Computed values

| Crystal | Symmetry | Case | Functional | Remark | Extrinsic diffusion activation energy (fixed vacancy concentration) [eV] |
|---|---|---|---|---|---|
| cubic OsAl | Pm-3m | vacancy-mediated gallium diffusion, occupying the Al lattice site, associated with a missing Al atom | PBEsol on r2SCAN geometries | the same calculation in r2SCAN missed its lab check; an upper bound | 3.68 |
| cubic zirconium monocarbide | Fm-3m | vacancy-mediated iron diffusion, occupying the C lattice site, associated with a missing C atom | RPBE on r2SCAN geometries | the same calculation in r2SCAN missed its lab check | 1.71 |
| hexagonal tantalum mononitride | P-62m | vacancy-mediated palladium diffusion, occupying the Ta lattice site, associated with a missing Ta atom | RPBE on r2SCAN geometries | the same calculation in r2SCAN missed its lab check; may not be converged with the cell's size | 3.48 |
| cubic rhodium aluminide | Pm-3m | vacancy-mediated indium diffusion, occupying the Rh lattice site, associated with a missing Rh atom | RPBE on r2SCAN geometries | the same calculation in r2SCAN missed its lab check; may not be converged with the cell's size; an upper bound | 2.81 |
| cubic titanium mononitride | Fm-3m | vacancy-mediated beryllium diffusion, occupying the Ti lattice site, associated with a missing Ti atom | PBEsol on r2SCAN geometries | the same calculation in r2SCAN missed its lab check | 3.07 |
| cubic RuTi | Pm-3m | vacancy-mediated silicon diffusion, occupying the Ti lattice site, associated with a missing Ti atom | PBEsol on r2SCAN geometries | the same calculation in r2SCAN missed its lab check; an upper bound | 2.77 |
| orthorhombic titanium monosilicide | Pnma | vacancy-mediated zirconium diffusion, replacing titanium, paired with a titanium vacancy, with b < c < a | optB86b-vdW on r2SCAN geometries | the same calculation in r2SCAN missed its lab check | 3.36 |
| NbB2 | P6/mmm | Sn migration by the vacancy mechanism, on Nb's site, paired with a vacancy of Nb | DFT-r2SCAN | this method missed its lab check; the ideal crystal is unstable in this method | 4.39 |
| cubic ScAl | Pm-3m | vacancy-mediated hafnium diffusion, occupying the Sc lattice site, associated with a missing Sc atom | DFT-r2SCAN | this method missed its lab check; the whole cell distorts, so it may depend on the cell's size | 1.66 |
| cubic ruthenium monosilicide | Pm-3m | vacancy-mediated scandium diffusion, occupying the Ru lattice site, associated with a missing Ru atom | RPBE on r2SCAN geometries | the same calculation in r2SCAN missed its lab check; may not be converged with the cell's size; an upper bound | 2.93 |
| orthorhombic molybdenum hemicarbide | Pbcn | vacancy-mediated silver diffusion, on the Mo site, paired with a V_Mo, axes a < c < b | PBEsol on r2SCAN geometries | the same calculation in r2SCAN missed its lab check | 2.59 |
| HfB2 | P6/mmm | K migration by the vacancy mechanism, on Hf's site, paired with a vacancy of Hf | RPBE on r2SCAN geometries | the same calculation in r2SCAN missed its lab check; may not be converged with the cell's size | 5.74 |
| MoN | Pnma | Ca migration by the vacancy mechanism, on Mo's site, paired with a vacancy of Mo, axes b < c < a | RPBE on r2SCAN geometries | the same calculation in r2SCAN missed its lab check; the perfect host can distort, which makes this less sure; a structure wasn't relaxed in its final electronic state | 2.42 |
| trigonal Ni2Al3 | P-3m1 | vacancy-mediated sodium diffusion, occupying the Al lattice site, associated with a missing Al atom | DFT-r2SCAN | this method missed its lab check; an upper bound | 0.77 |
| hexagonal niobium disilicide | P6222 | vacancy-mediated gallium diffusion, occupying the Si lattice site, associated with a missing Si atom | DFT-r2SCAN | this method missed its lab check | 0.70 |
| hexagonal tantalum diboride | P6/mmm | vacancy-mediated antimony diffusion, occupying the Ta lattice site, associated with a missing Ta atom | RPBE on r2SCAN geometries | the same calculation in r2SCAN missed its lab check | 4.96 |